otherwise bare Ge(001)-(2×1) strained −3.0% in plane, reaction PH2* → PH* + H* (decomposition of an adsorbed fragment; the group's H moves to a surface Ge atom that is two bonds from its site, and its P atom bonds to a surface Ge atom that is two bonds from its site) at the two atoms of one dimer (Ge-PH2 and Ge-H), surface cell area 2.41 nm² by r2SCAN+rVV10 (remark: not checked against measurements) -> reaction energy ΔE 0.40 eV, reaction energy for forming the product at the most favorable site found -0.09 eV
SiO2/Si0.75Ge0.25(001) interface with the Si0.75Ge0.25 strained to Si, Si dangling bond (backed by two Si and one Ge, a centre of the Pb family) with Sb in place of the Si near the interface, d_int = 0.9 Å (in Si0.75Ge0.25, from interface #1) by r2SCAN meta-GGA (remark: one site in one model; shallow levels aren't counted) -> thermodynamically stable charge state for all Fermi levels in the Si0.75Ge0.25 gap 0.00 e
beta-Ga2O3, defect pair of Ga-site Fe and Ga-site Zn, charge 0, spin 2, on the Ga site with 4 O at a mean 1.84 Å and the Ga site with 6 O at a mean 2.00 Å, about C1 symmetry, nucleus: Zn with 4 O at 1.90 to 2.03 Å, part of the defect, 3.37 Å from the atom with the most spin by DD-PBE0 on HSE06 geometries -> ⁶⁷Zn electric quadrupole coupling e²qQ/h 22.6 MHz, local spin population from Voronoi analysis 0.003 electrons
cubic AlAs, vacant Al site, total spin moment of 2 μB in the -1 charge state and 1 μB in the -2 charge state by DD-r2SCAN (remark: the spin is unsure; such values missed their lab check) -> vertical luminescence energy for conduction-band electron capture, initial defect charge -1 0.87 eV, vertical photoionisation energy for electron release from charge state -2 1.46 eV, Eem^vert (h⁺ capture, initial q = -2) 0.89 eV, vertical optical transition energy for hole ionization at q = -1 1.48 eV
monoclinic HfO2 (P21/c), Sn on Hf's site next to interstitial H, net spin 1 μB at charge 0 and 0 μB at charge -1, in a metastable form at charge 0 by HISS (remark: one charge is never the lowest (negative U); it has rearranged away from the named sites) -> mass-weighted atomic displacement between the relaxed 0 and -1 charge states 3.68 amu^½ Å, largest single-atom relaxation between charge states 0 and -1 0.70 angstrom
amorphous In-Zn oxide (In:Zn = 5:1), O atom (bonded to 2 In and 1 Zn; 3.44 Å from the defect) at interstitial H (charge -1; as a hydroxyl; nearest metals Zn at 2.2 Å, In at 2.4 Å, In at 2.5 Å, In at 2.7 Å and In at 3.1 Å) by r2SCAN meta-GGA (remark: such values missed their lab check; a learned potential made the glass; the structure isn't a minimum in HSE06; it may ionize in a larger cell; metals trap two of the electrons, and in HSE06 such forms are almost never as stable as charge +1; includes a lasting rearrangement of the glass) -> C_Q(¹⁷O) 5.42 MHz, electric field gradient asymmetry parameter 0.25
Pd_4 cluster on the clean RuAl(110) surface, most stable 3D or vertical isomer by DFT (PBEsol) -> shortest Pd-Pd internuclear distance in the cluster 2.59 angstrom, shortest interatomic distance to Al in the surface 2.40 angstrom, cluster charge by Bader (QTAIM) partitioning -1.80 e, net spin magnetisation of the cluster by Hirshfeld partitioning 0.0 Bohr magnetons, adhesion energy of the cluster to the support, without cluster relaxation energy (positive = attractive) 8.79 eV
gas-phase proton-transfer reaction TaH2Cl3 + H2 → TaH3Cl2 + HCl by PW6B95-D3(BJ)//ωB97X-D3(BJ) (remark: the same calculation in ωB97M-V missed its lab check on activation energies; the saddle lies below the separated products) -> activation enthalpy at 298 K relative to the separated reactants on the singlet surface 133.6 kJ/mol
monoclinic (P21/c) HfO2 with Sc on 6.25% of cation sites and H on 3.12% of anion sites, unstressed, disorder represented by a single Hf30Sc2O62H2 quasirandom cell by HSE06 hybrid DFT (remark: not checked against measurements) -> short lattice constant of the pseudocubic cell 5.128 angstrom, intermediate pseudocubic lattice parameter 5.164 angstrom, maximum pseudocubic lattice parameter 5.296 angstrom
amorphous In-Ga-Zn oxide (In:Ga:Zn = 1:4:1), O atom (bonded to 1 In, 1 Ga and 1 Zn at 1.78 to 2.09 Å), defect-free, quenched sample 5 by r2SCAN meta-GGA (remark: such values missed their lab check; a learned potential made the glass) -> C_Q(¹⁷O) -4.52 MHz, electric field gradient asymmetry parameter 0.48
hexagonal La2O3, defect pair of O-site N and La-site Si, charge 0, at a 4-fold site of O, C1 but nearly Cs symmetry, local vibrational mode: the 2nd highest of 5 by HSE06 at r2SCAN's lattice (remark: its lab check passed, but had no case like this) -> harmonic frequency 802 1/cm
h-BN (P63/mmc, hexagonal), B-on-N antisite, at the measured lattice, charge +1, spin 1/2, about C1 symmetry, nucleus: B with 3 N at 1.44 to 1.46 Å, 3.83 Å from the atom with the most spin by HSE06 hybrid DFT (remark: the state is in doubt; in a test radical the isotropic part was over 25% off the all-electron value) -> A(¹¹B) principal value (smallest in magnitude) 9.12 MHz, middle ¹¹B hyperfine tensor eigenvalue (ordered by magnitude) 9.40 MHz, ¹¹B hyperfine tensor eigenvalue of largest magnitude 14.9 MHz, core polarisation term of the ¹¹B isotropic HFCC -1.27 MHz
TiN(100) (clean surface), surface Ti atom (bonded to 5 N, and to Cl of the adsorbate; 0.1 Å below the adsorbate-free surface's top heavy atom; one of 2 alike) beside the adsorbed product of the step BCl3 → BCl2* + Cl*, θ = 0.86 nm⁻² by r2SCAN on r2SCAN+rVV10 geometries (remark: the product may have lower forms) -> ground-state partial charge on Ti from Bader analysis 1.84 e, Bader charge on core-ionised Ti, counting the hole's positive charge 1.46 e
m-ZrO2, defect pair of O-site C and O-site C, charge +1, spin 1/2, on the O site with 3 Zr at a mean 2.09 Å and the O site with 3 Zr at a mean 2.09 Å, about C1 symmetry, nucleus: C with 1 C at 1.29 Å and 3 Zr at 2.33 to 2.67 Å, part of the defect and with the most spin by r2SCAN on HSE06 geometries (remark: in a test radical the isotropic part was over 25% off the all-electron value) -> isotropic ¹³C hyperfine coupling constant 10.1 MHz, dipolar part of the ¹³C hyperfine interaction, (A∥ − A_iso)/2 19.5 MHz
the reaction H2O2* → 2 OH* on Ir(111) precovered with 1.9 hfac per nm², 1.61 nm² cell, hfac: hexafluoroacetylacetonate by rev-vdW-DF2 (remark: not checked against measurements; an adsorbed state may be short-lived; the layer rearranges into a higher form than its reference, and a lower one may exist) -> energy of reaction with all species adsorbed separately -2.31 eV
amorphous multicomponent oxide with In, Ga and Zn cations in a mole ratio of 3:2:1, Zn atom (bonded to 5 O; 3.83 Å from the defect) at an O vacancy (charge +2; the missing O was bonded to 1 In, 2 Ga and 1 Zn; nearest metals Zn at 2.4 Å, Ga at 2.5 Å, In at 2.8 Å, Ga at 2.9 Å and Ga at 3.5 Å) by HSE06 on r2SCAN geometries (remark: such values missed their lab check; a learned potential made the glass) -> ⁶⁷Zn quadrupole coupling constant (C_Q) 12.9 MHz